DFT results

bare Cu(111), reaction PhSH → SPh* + H* (by S-H scission; PhSH = benzenethiol), 0.88 nm² cell / rev-vdW-DF2//r²SCAN+rVV10 (remark: r2SCAN+rVV10 missed its lab check on barriers) / Ea from the adsorbed state 0.49 eV / ETS − E(separated reactants) -0.39 eV
a-InGaZnO4 at a low density of 4.75 g/cm³, O atom (bonded to 1 In, 1 Ga and 1 Zn; 2.50 Å from the defect) at an O vacancy (charge 0; the missing O was bonded to 2 In and 1 Ga; nearest metals Ga at 1.9 Å, In at 1.9 Å, In at 2.4 Å, Zn at 3.3 Å and Zn at 3.4 Å) / LAK on r²SCAN geometries (remark: such values missed their lab check; a learned potential made the glass; the structure isn't a minimum in HSE06) / ¹⁷O quadrupolar coupling constant C_Q 4.56 MHz
TiN(111) surface with 1 ML of NH at the lattice positions of the next N layer, reaction N-H* + HfCl4 → N-HfCl3* + HCl, 0.93 nm² periodic slab model / r²SCAN+rVV10 / dTS(H–Cl) of the bond formed in the reaction 1.49 Å / dTS(Hf–N) of the bond formed in the reaction 2.20 Å / dTS(N–H) of the bond cleaved in the reaction 1.45 Å / dTS(Hf–Cl) of the bond cleaved in the reaction 3.41 Å / lower bound for the imaginary normal-mode frequency of the first-order saddle point 618 1/cm / ΔE_ZPE of the transition state with respect to the isolated reactants -0.11 eV
amorphous Ga-Zn-O with Ga:Zn = 1:5, O atom (neighbours Ga at 1.87 Å (which has 4 O), Zn at 1.91 Å (3 O), Zn at 2.07 Å (4 O), Zn at 2.10 Å (4 O); 2.84 Å from the defect) at an O vacancy (charge +2; the missing O was bonded to 4 Zn; nearest metals Zn at 1.9 Å, Zn at 2.4 Å, Zn at 2.7 Å, Zn at 2.8 Å and Ga at 3.1 Å) / HSE06 on r²SCAN geometries (remark: such values missed their lab check; a learned potential made the glass; includes a lasting rearrangement of the glass) / ¹⁷O quadrupolar coupling constant C_Q 2.69 MHz / quadrupolar asymmetry parameter ηQ 0.23
aqueous [VO4]³⁻ ion, four-coordinate tetrahedral, total spin 0 / B3LYP-D4/C-PCM with no outer waters / vibrational zero-point energy 27.8 kJ/mol / harmonic vibrational wavenumber of the in-phase V–ligand stretch 819 1/cm / co-ordination number of the vanadium centre 4
zinc blende AlN with O on 6.25% of the anion sites and compensating vacancies on 2.08% of the cation sites, variable-cell relaxation to zero stress, Al47N45O3 supercell / r²SCAN+rVV10 / volume per cation 20.74 Å3
aqueous cleavage of the Ge-Ge bond of GeH2(GeH3)-GeH3 (a cluster model of germanium) by HF with H3O⁺, 3 more waters included explicitly, 1 mol dm⁻³ etchant with its components already associated, proceeds directly with no adduct / ωB97M-V/C-PCM//B3LYP-D4 (remark: this method missed its lab check; the change with temperature is unreliable; ωB97M-V's barriers for Ge and SiGe are far above those from measured etch rates) / log10 of the reaction rate per bond in 1/s from the Eyring equation at 80 °C with the preassociated etchant complex at 1 M -18.9
Si(100)-(2×1), with one H on each dimer atom, band of the rock of CH3 bonded to Si (the highest in wavenumber of 3 such; 3 modes per cell) at the reacting site after the step Si-H* + SiMe3(NMe2) → Si-SiMe3* + HNMe2, 1.2 nm² cell / r²SCAN+rVV10 (remark: the product may have lower forms) / harmonic band position averaged over modes with intensities as weights 844 1/cm / harmonic frequency with H replaced by D 709 1/cm
gas-phase addition of H2O to OsO4 to form OsO3(OH)2 / PW6B95-D3(BJ)//ωB97X-D3(BJ) (remark: not checked against measurements) / 298 K reaction enthalpy 74.0 kJ/mol
titanium trialuminide (I4/mmm), freestanding 1.14 nm thick membrane with (112) surface orientation, made, D022 structure, 5 atomic layers, 300 K, current along [11-1] / RPBE on rescaled r²SCAN geometries (remark: not checked against measurements; functionals differ widely on its moments) / ballistic electrical conductance per unit width with a rigid -0.2 eV shift of the Fermi level 7.33 G₀/nm / ballistic electrical conductance per unit width with a rigid -0.1 eV shift of the Fermi level 6.21 G₀/nm / ballistic electrical conductance per unit width with a rigid +0.1 eV shift of the Fermi level 7.35 G₀/nm / ballistic electrical conductance per unit width with a rigid +0.2 eV shift of the Fermi level 5.98 G₀/nm
reaction RuBr2(CO)4(g) → RuBr2(CO)3(g) + CO(g) / r²SCAN-D4//ωB97X-D3(BJ) (remark: not checked against measurements) / D_0 1.24 eV
methylated amorphous SiO2 (a model of SiOCH), with 2.8 Si-CH3 and 1.4 OH per nm², reaction O-H* + SiH3(NSi2H6) → O-SiH2(NSi2H6)* + H2, 1.45 nm² cell, gas at 10 Pa / transition-state theory on HSE06-D3(BJ)//r²SCAN+rVV10 (remark: r2SCAN+rVV10 missed its lab check on sticking probabilities; one patch of a glass that a learned potential made; the slab may have a lower form; with estimated vibrations) / log10 of the net rate per site in s⁻¹ at 150 °C, ignoring competing reactions -9.1 / log10 of the net rate per site in s⁻¹ at 250 °C, ignoring competing reactions -7.6 / log10 of the net rate per site in s⁻¹ at 350 °C, ignoring competing reactions -6.6 / log10 of the net rate per site in s⁻¹ at 450 °C, ignoring competing reactions -5.8